1. In vacancy near the In-terminated InP(001)/Al$_2$O$_3$ interface, d = 0.2 Å from interface 1 on the InP side, upper InP (001) face with cation termination contacting Al$_2$O$_3$, 3×O + 2×P coordination: hybrid DFT (HSE06) (remark: one site in one model; the defect moves or rebonds away from this site; includes a wider rearrangement of the stack; not converged with the cell's size; this method missed its lab check; includes rebonding) mass-weighted displacement ΔQ between the charge states (+1/-3) 32.9 amu^½ Å
2. zircon-type ZrSiO$_4$, La$_\text{Zr}$ defect, net magnetization 1 μB (q = 0), 0 μB (q = -1): hybrid DFT (HSE06) (remark: depends on the cell's size) mass-weighted displacement ΔQ between the charge states (0/-1) 3.21 amu^½ Å, largest displacement of an atom between the charge states (0/-1) 0.44 Å
3. β-silicon nitride [P6$_3$/m], V$_\text{N}$-Hf$_\text{Si}$ complex, N site with 3 Si ligands, mean bond length 1.73 Å, net spin moment 0 μB when the charge is +1 and 1 μB when it is 0: hybrid DFT (HSE06) mass-weighted displacement ΔQ between the charge states (+1/0) 2.18 amu^½ Å, largest displacement of an atom between the charge states (+1/0) 0.14 Å
4. 4H-silicon carbide, Ru$_\text{i}$ defect, net magnetization 0 μB (q = +2), 1 μB (q = +1): HISS mass-weighted displacement ΔQ between the charge states (+2/+1) 1.05 amu^½ Å, largest displacement of an atom between the charge states (+2/+1) 0.10 Å
5. interstitial H in the HfO$_2$/Ge(001) interface region, interface 2, HfO$_2$ against the lower (001) face of Ge, 2.3 Å into the Ge, bonded to 2 Ge when charged +1, to 1 Ge when charged -1: hybrid DFT (HSE06) (remark: one site in one model; one charge is only metastable; its depth differs with its charge; this method missed its lab check; includes rebonding) mass-weighted displacement ΔQ between the charge states (0/-1) 20.8 amu^½ Å
6. bixbyite yttrium(III) oxide, Bi$_\text{Y}$ defect, Y site with 6 O ligands, mean bond length 2.28 Å, net spin moment 1 μB when the charge is -3 and 0 μB when it is -4: hybrid DFT (HSE06) (remark: one charge is never the lowest (negative U); it has rearranged away from the named sites; the same atoms are lower as another defect) mass-weighted displacement ΔQ between the charge states (-3/-4) 3.46 amu^½ Å, largest displacement of an atom between the charge states (-3/-4) 0.25 Å
7. MgO [Fm-3m], vacancy of Mg, net spin 1 μB at charge -1 and 0 μB at charge -2: DFT (r2SCAN) (remark: less sure for a partly filled level) mass-weighted displacement ΔQ between the charge states (-1/-2) 0.49 amu^½ Å, largest displacement of an atom between the charge states (-1/-2) 0.02 Å
8. zinc-blende GaP [F-43m], Cl on P's site, net spin 0 μB at charge +2 and 1 μB at charge +1: hybrid DFT (HSE06) (remark: one charge is never the lowest (negative U)) mass-weighted displacement ΔQ between the charge states (+2/+1) 0.71 amu^½ Å, largest displacement of an atom between the charge states (+2/+1) 0.03 Å
9. vacant Ga site near the interface of Al$_2$O$_3$ on a GaAs(001) substrate with Ga termination, site 6.1 Å inside GaAs from interface 1, where the upper (001) face of GaAs, terminated by cations, meets Al$_2$O$_3$, with 4 As nearest neighbours: hybrid DFT (HSE06) (remark: one site in one model; the defect moves or rebonds away from this site; not converged with the cell's size; this method missed its lab check; includes rebonding) mass-weighted displacement ΔQ between the charge states (+1/-2) 22.3 amu^½ Å
10. monoclinic hafnium dioxide [P2$_1$/c], V$_\text{O}$-C$_\text{O}$ complex, 4-fold Hf-coordinated O site (mean distance 2.20 Å) and 3-fold Hf-coordinated O site (mean distance 2.08 Å), total magnetic moment 1 μB for q = +1 and 0 μB for q = 0: HISS (remark: one charge is never the lowest (negative U)) mass-weighted displacement ΔQ between the charge states (+1/0) 3.05 amu^½ Å, largest displacement of an atom between the charge states (+1/0) 0.11 Å
11. beta-gallia [C2/m], H$_\text{i}$-C$_\text{O}$ complex, O site with Ga coordination number 3 and average bond distance 1.91 Å, supercell moment 0 μB for charge +1, 1 μB for charge 0, metastable atomic arrangement for charge +1: HISS (remark: one charge is never the lowest (negative U)) mass-weighted displacement ΔQ between the charge states (+1/0) 6.69 amu^½ Å, largest displacement of an atom between the charge states (+1/0) 0.86 Å
12. hexagonal La2O3 [P-3m1], Ni on La's site, net spin 4 μB at charge +1 and 3 μB at charge 0: HISS (remark: the same atoms are lower as another defect) mass-weighted displacement ΔQ between the charge states (+1/0) 3.62 amu^½ Å, largest displacement of an atom between the charge states (+1/0) 0.24 Å